Simulation summary

compound; space group; case; method; electron work function [eV]
ZrCuSi2; P4/nmm; (100) facet, 5.5 Å slab; GGA-PBEsol; 4.3
HfPdSi; Pnma; (001) facet, 11.4 Å slab; GGA-PBE; 3.9